Calculated properties

crystal, space group, method, remark, result
CaYGaSi, Amm2, PET-MAD-S 1.6 (machine-learned potential), -, shear modulus (Hill average) 45.24 GPa; Young's modulus (Hill average) 108.5 GPa; Poisson's ratio (Hill average) 0.200; longitudinal speed of sound in a polycrystal 5.520 km/s; transverse speed of sound in a polycrystal 3.381 km/s; elastic Debye temperature 386.4 K
AgInGa4S4Se4, P-42m, PET-OMat-S (machine-learned potential), -, shear modulus (Hill average) 14.92 GPa; Young's modulus (Hill average) 38.94 GPa; elastic constant C11 53.42 GPa; elastic constant C12 37.71 GPa; elastic constant C13 20.27 GPa; elastic constant C33 43.40 GPa
InAl3AsBi3, Amm2, PBEsol, -, shear modulus (Hill average) 22.32 GPa; Young's modulus (Hill average) 57.58 GPa; Poisson's ratio (Hill average) 0.290; longitudinal speed of sound in a polycrystal 3.537 km/s; transverse speed of sound in a polycrystal 1.925 km/s; elastic Debye temperature 203.7 K
rocksalt rubidium hydride, -, r2SCAN, -, shear modulus (Hill average) 8.73 GPa; Young's modulus (Hill average) 21.13 GPa; elastic constant C11 28.07 GPa; elastic constant C12 4.22 GPa; elastic constant C44 7.07 GPa; highest zone-centre vibration of the computed cell 588.0 cm⁻¹
ordered ZnAl0.25Ga0.75PO, P1, MACE-MPA-0 (machine-learned potential), -, shear modulus (Hill average) 36.19 GPa; Young's modulus (Hill average) 96.34 GPa; highest zone-centre vibration of the computed cell 593.7 cm⁻¹; energy of mixing from ZnGaPO and ZnAlPO in the Pca21 structure 0.983 meV/atom; Poisson's ratio (Hill average) 0.331; longitudinal speed of sound in a polycrystal 5.652 km/s
BeHg3Te4, I-42m, r2SCAN, -, shear modulus (Hill average) 18.27 GPa; Young's modulus (Hill average) 48.18 GPa; elastic constant C11 59.93 GPa; elastic constant C12 36.66 GPa; elastic constant C13 36.77 GPa
Ta2V2CN3, Pmm2, PBEsol, -, shear modulus (Hill average) 240.6 GPa; Young's modulus (Hill average) 581.2 GPa; Poisson's ratio (Hill average) 0.208; longitudinal speed of sound in a polycrystal 7.692 km/s; transverse speed of sound in a polycrystal 4.671 km/s; elastic Debye temperature 719.4 K
HgZn2SSe2, P3m1, Stillinger-Weber (force field), -, shear modulus (Hill average) 26.58 GPa; Young's modulus (Hill average) 70.54 GPa; elastic constant C11 99.82 GPa; elastic constant C12 48.60 GPa; elastic constant C13 48.99 GPa; elastic constant C33 119.9 GPa
TiNiRu5, P4/mmm, PET-OMat-S (machine-learned potential), -, shear modulus (Hill average) 50.53 GPa; Young's modulus (Hill average) 140.8 GPa; elastic constant C11 273.4 GPa; elastic constant C12 217.8 GPa; elastic constant C13 198.1 GPa; elastic constant C33 230.4 GPa
AgAlGeO4, I-4, MACE-MPA-0 (machine-learned potential), -, shear modulus (Hill average) 25.58 GPa; Young's modulus (Hill average) 67.21 GPa; elastic constant C11 95.86 GPa; elastic constant C12 37.83 GPa; elastic constant C13 48.68 GPa; elastic constant C33 79.18 GPa
Ti5Pt3, P-4m2, PET-MAD-S 1.6 (machine-learned potential), -, shear modulus (Hill average) 73.46 GPa; Young's modulus (Hill average) 192.4 GPa; elastic constant C11 283.1 GPa; elastic constant C12 105.3 GPa; elastic constant C13 110.7 GPa; elastic constant C33 298.6 GPa
MoNi2Al3, P4/mmm, PET-OMat-S (machine-learned potential), -, shear modulus (Hill average) 67.90 GPa; Young's modulus (Hill average) 179.6 GPa; elastic constant C11 234.0 GPa; elastic constant C12 137.9 GPa; elastic constant C13 147.5 GPa; elastic constant C33 192.4 GPa
Y2SiGeO7, P2_1/m, MACE-MPA-0 (machine-learned potential), -, shear modulus (Hill average) 53.47 GPa; Young's modulus (Hill average) 136.8 GPa; highest zone-centre vibration of the computed cell 959.0 cm⁻¹; energy of mixing from Y2Si2O7 and Y2Ge2O7 in the P21/m structure -0.058 meV/atom; Poisson's ratio (Hill average) 0.279; longitudinal speed of sound in a polycrystal 6.384 km/s
Zr3Pb, Cmcm, SevenNet-0 (machine-learned potential), doubtful, shear modulus (Hill average) 20.35 GPa; Young's modulus (Hill average) 57.23 GPa; Poisson's ratio (Hill average) 0.406; longitudinal speed of sound in a polycrystal 3.861 km/s; transverse speed of sound in a polycrystal 1.536 km/s; elastic Debye temperature 181.8 K
Sn3Ge2Si, Imm2, PBEsol, -, shear modulus (Hill average) 33.31 GPa; Young's modulus (Hill average) 83.20 GPa; Poisson's ratio (Hill average) 0.249; Vickers hardness (empirical estimate) 5.030 GPa; longitudinal speed of sound in a polycrystal 4.351 km/s; transverse speed of sound in a polycrystal 2.516 km/s
Li2CaOTe, P4/mmm, SevenNet-l3i5 (machine-learned potential), -, shear modulus (Hill average) 30.47 GPa; Young's modulus (Hill average) 76.39 GPa; elastic constant C11 73.50 GPa; elastic constant C12 45.74 GPa; elastic constant C13 28.47 GPa; elastic constant C33 114.7 GPa
H4SnP2F2, C2/m, HSE06+D3(BJ), doubtful: the cell is unstable against strain in DFT, shear modulus (Hill average) 8.97 GPa; Young's modulus (Hill average) 23.53 GPa; Poisson's ratio (Hill average) 0.312
CdSbAs, P3m1, PET-OMAD-S (machine-learned potential), -, shear modulus (Hill average) 15.82 GPa; Young's modulus (Hill average) 42.07 GPa; elastic constant C11 69.88 GPa; elastic constant C12 24.74 GPa; elastic constant C13 33.25 GPa; elastic constant C33 50.76 GPa
Ta2ZnGa3, R-3m, PET-MAD-S 1.6 (machine-learned potential), -, shear modulus (Hill average) 95.91 GPa; Young's modulus (Hill average) 240.8 GPa; elastic constant C11 283.3 GPa; elastic constant C12 94.23 GPa; elastic constant C13 97.19 GPa; elastic constant C33 338.0 GPa
Zr3Pt3GeSi2, Imm2, PET-OMat-S (machine-learned potential), -, shear modulus (Hill average) 63.66 GPa; Young's modulus (Hill average) 167.7 GPa; highest zone-centre vibration of the computed cell 304.0 cm⁻¹; Poisson's ratio (Hill average) 0.317; longitudinal speed of sound in a polycrystal 5.032 km/s; transverse speed of sound in a polycrystal 2.603 km/s
LaYMo2B2N2, P4mm, PET-OMat-S (machine-learned potential), -, shear modulus (Hill average) 74.62 GPa; Young's modulus (Hill average) 195.2 GPa; elastic constant C11 237.2 GPa; elastic constant C12 190.4 GPa; elastic constant C13 79.87 GPa; elastic constant C33 352.3 GPa
BaHfAs2O8, C2/m, PBEsol, -, shear modulus (Hill average) 32.18 GPa; Young's modulus (Hill average) 79.79 GPa; Poisson's ratio (Hill average) 0.240; longitudinal speed of sound in a polycrystal 4.251 km/s; transverse speed of sound in a polycrystal 2.487 km/s; elastic Debye temperature 327.2 K
Ba2CN2I2, C2/m, PET-OMAD-S (machine-learned potential), -, shear modulus (Hill average) 8.12 GPa; Young's modulus (Hill average) 22.26 GPa; Poisson's ratio (Hill average) 0.370; longitudinal speed of sound in a polycrystal 2.904 km/s; transverse speed of sound in a polycrystal 1.319 km/s; elastic Debye temperature 144.3 K
Hg2OTe, I-42d, SevenNet-l3i5 (machine-learned potential), doubtful: it relaxed to a cell whose proportions differ from the given one's by over 8%, shear modulus (Hill average) 5.47 GPa; Young's modulus (Hill average) 15.94 GPa; elastic constant C11 86.25 GPa; elastic constant C12 71.63 GPa; elastic constant C13 62.51 GPa; elastic constant C33 56.35 GPa
YSc3Ge4, Cm, SevenNet-0 (machine-learned potential), -, shear modulus (Hill average) 22.50 GPa; Young's modulus (Hill average) 62.17 GPa; highest zone-centre vibration of the computed cell 217.9 cm⁻¹; energy of mixing from ScGe and YGe in the Cmcm structure 12.78 meV/atom; Poisson's ratio (Hill average) 0.381; longitudinal speed of sound in a polycrystal 4.727 km/s
Co2Ir, P-6m2, r2SCAN, not the ground state; doubtful, shear modulus (Hill average) 109.7 GPa; Young's modulus (Hill average) 289.0 GPa; elastic constant C11 422.1 GPa; elastic constant C12 227.5 GPa; elastic constant C13 154.8 GPa; elastic constant C33 456.6 GPa
BaMgSi3, I-4m2, PET-OMAD-S (machine-learned potential), doubtful: it relaxed to a cell whose proportions differ from the given one's by over 8%, shear modulus (Hill average) 19.64 GPa; Young's modulus (Hill average) 52.48 GPa; elastic constant C11 85.84 GPa; elastic constant C12 32.90 GPa; elastic constant C13 42.66 GPa; elastic constant C33 71.41 GPa
BeZn2CdTe4, P-42m, PET-OMat-S (machine-learned potential), -, shear modulus (Hill average) 21.39 GPa; Young's modulus (Hill average) 55.22 GPa; elastic constant C11 63.67 GPa; elastic constant C12 34.73 GPa; elastic constant C13 34.38 GPa; elastic constant C33 61.71 GPa
ZrPtS2Se2, C2/m, rVV10, -, shear modulus (Hill average) 19.15 GPa; Young's modulus (Hill average) 48.57 GPa; Poisson's ratio (Hill average) 0.268
CaYPdAg, F-43m, MACE-MPA-0 (machine-learned potential), -, shear modulus (Hill average) 23.08 GPa; Young's modulus (Hill average) 60.91 GPa; elastic constant C11 88.21 GPa; elastic constant C12 40.25 GPa; elastic constant C44 22.50 GPa; Poisson's ratio (Hill average) 0.320
Cu2ZnSnSe2S2, Pmn2_1, PBEsol, -, shear modulus (Hill average) 27.44 GPa; Young's modulus (Hill average) 73.02 GPa; highest zone-centre vibration of the computed cell 320.2 cm⁻¹; energy of mixing from Cu2ZnSnS4 and Cu2ZnSnSe4 in the Pmn21 structure 7.593 meV/atom; Poisson's ratio (Hill average) 0.331; longitudinal speed of sound in a polycrystal 4.532 km/s
Ga2AlAsSb2, I-4m2, PET-OMat-S (machine-learned potential), -, shear modulus (Hill average) 14.94 GPa; Young's modulus (Hill average) 41.18 GPa; elastic constant C11 68.18 GPa; elastic constant C12 52.16 GPa; elastic constant C13 43.49 GPa; elastic constant C33 95.83 GPa